Task: estimate the RPBE result for N diffusion along the coincidence interface of Ru(0001) with N-terminated WC-type TaN(0001) (16:13 surface unit cells, twist angle 13.9°, in-plane strain in TaN of 2.2% and 2.2%) (remark: the same calculation in r2SCAN missed its lab check; an idealized interface; some host atoms leave their sites in the lowest form).
Answer: interstitial N migration energy along [2-1-10] 1.10 eV and interstitial N migration energy along [01-10] 1.10 eV